Calculated properties

Q: What does LDA (VWN) give for CsTlIn2Cl4 (P2/m)?
A: The calculated band gap is 2.00 eV.

Q: What does DFT-HSE06 give for MgSnP$_2$O$_8$ (C2/m) (biaxially strained by -0.5% in the (010) plane)?
A: The calculated band gap is 4.94 eV.

Q: What does SevenNet-0 (machine-learned potential) give for Li3BiO4 (I-43m)?
A: The bulk modulus K is 77 GPa.

Q: What does r²SCAN+D3(BJ) give for BNH5Br (Cmc21) (remark: doubtful)?
A: The electron band mass is 1.07 m_0.

Q: What does DFT-r2SCAN give for Sr$_8$SnPbO$_{12}$ (R-3)?
A: The onset energy of strong light absorption (abs. coeff. 10/μm) is 3.546 eV, the reflectivity at 589 nm is 11.71 %, the refractive index n (λ = 589 nm) is 2.041, the extinction coefficient κ (λ = 589 nm) is 0.000, the refractive index n (λ = 193 nm) is 2.101 and the extinction coefficient κ (λ = 193 nm) is 0.935.

Q: What does PET-OMAD-S (machine-learned potential) give for BaIr2Ga5 (Immm)?
A: The average volume per atom is 19.8 Å³ per atom.

Q: What does DFT-r2SCAN give for LaTlSe$_2$ (R-3m)?
A: The elastic tensor component C$_{13}$ is 26.31 GPa, the elastic tensor component C$_{33}$ is 55.17 GPa, the elastic tensor component C$_{44}$ is 22.86 GPa, the Poisson's ratio (Hill) is 0.273, the polycrystalline P-wave velocity is 3.198 km s⁻¹ and the transverse elastic wave velocity in the polycrystal is 1.788 km s⁻¹.

Q: What does DFT-PBEsol give for a sheet of GeSbGaTe4 (remark: doubtful)?
A: The E$_{vac}$ − E$_F$ is 4.57 eV.

Task: estimate the WC result for Sc$_4$TiTe$_3$ (Pm-3m) (remark: doubtful).
Answer: maximum site-projected spin moment 0.673 μB

Task: estimate the DFT (LDA) result for TiTaIrNi$_5$ (Pmm2) (remark: doubtful: it includes the strain energy of another functional's geometry).
Answer: enthalpy of formation -0.48 eV atom⁻¹

Task: estimate the DFT-HSE06 result for InSbP$_2$O$_8$ (C2/m) (remark: doubtful: two programs disagree under PBEsol).
Answer: calculated smallest direct gap 3.760 eV

Q: What does MS1 give for Fe$_5$Ga (P4/mmm)?
A: The magnetic moment is 2.03 μ_B/atom.

Q: What does DFT-HSE06 give for Ta4Ni3 (P6/mmm)?
A: The elastic tensor component C$_{33}$ is 426.9 GPa, the elastic tensor component C$_{44}$ is 98.51 GPa, the Poisson's ratio (Hill) is 0.261, the polycrystalline P-wave velocity is 5.220 km s⁻¹, the transverse elastic wave velocity in the polycrystal is 2.969 km s⁻¹ and the Θ$_D$ (elastic) is 402.2 K.

Q: What does MACE-MPA-0 (machine-learned potential) give for Ba$_2$PtPdGe$_4$ (Amm2)?
A: The average volume per atom is 24.2 Å³ per atom.

Task: estimate the DFT-PBEsol result for Mn$_2$W$_7$ (P-3m1).
Answer: D(E) averaged from about 0.2 eV below to about 0.2 eV above E$_F$ 0.997 states/eV per atom, spin polarization ratio near the Fermi energy 47.11 % and maximum site-projected spin moment 1.225 μB

Task: estimate the DFT-r2SCAN result for germanium diselenide (GeSe$_2$) (Fdd2) (biaxially strained by +2.4% in the (100) plane, cell otherwise fixed).
Answer: average distance from each atom to its closest neighbor 2.376 Å, distance from selenium to the closest atom in its first coordination shell 2.372 Å and distance from selenium to the furthest atom in its first coordination sphere 2.391 Å